crystal	symmetry	theory	volume [Å3/atom]
V5Si	R-3m, no. 166	SevenNet-0 (machine-learned potential)	13.3